Simulation summary

Formula; Symmetry; System; Method; Remark; Result
wurtzite AlN; P63mc; Cr on Al's site, charge -1, spin 2, about C3v symmetry, nucleus: Cr with 4 N at 2.03 to 2.07 Å, part of the defect and with the most spin; PBEsol on HSE06 geometries; not checked against measurements; ⁵³Cr quadrupolar coupling constant C_Q -43.7 MHz
anatase titanium(IV) oxide; I4_1/amd; chromium-for-titanium substitution, charge 0, spin 1, about C2v symmetry, nucleus: Cr with 6 O at 1.77 to 2.06 Å, part of the defect and with the most spin; PBEsol on HSE06 geometries; not checked against measurements; ⁵³Cr quadrupolar coupling constant C_Q 20.8 MHz
bixbyite diindium trioxide; -; chromium-for-indium substitution, charge +2, spin 1/2, on the In site with 6 O at a mean 2.19 Å, about C2 symmetry, nucleus: Cr with 6 O at 1.73 to 2.24 Å, part of the defect and with the most spin; PBEsol on HSE06 geometries; not checked against measurements; ⁵³Cr quadrupolar coupling constant C_Q -10.0 MHz
monoclinic zirconium(IV) oxide; -; chromium-for-zirconium substitution, charge +1, spin 1/2, about C1 symmetry, nucleus: Cr with 6 O at 1.62 to 2.28 Å, part of the defect and with the most spin; r²SCAN on HSE06 geometries; not checked against measurements; ⁵³Cr quadrupolar coupling constant C_Q -31.1 MHz
rutile tin(IV) oxide; P4_2/mnm; chromium-for-tin substitution, charge 0, spin 1, about D2h symmetry, nucleus: Cr with 6 O at 1.93 to 1.96 Å, part of the defect and with the most spin; HSE; not checked against measurements; "⁵³Cr quadrupolar coupling constant C_Q 36.6 MHz; electric field gradient asymmetry parameter 0.26"